Simulation summary

orthorhombic Ta2LaNaO7 (Cmc21) by r²SCAN -> bulk modulus 137 GPa
triclinic Ti2Mg3O7 (P-1) by r²SCAN -> formation energy -3.13 eV/atom
GdHf3Ti7PO24 (P1) by r²SCAN (remark: the magnetic order is undecided) -> magnetic moment 0.19 μB/atom
tetragonal InCu2O4 (I41/a) by r2SCAN+U+rVV10 -> largest atomic moment 0.63 μB, magnetisation 0.00 T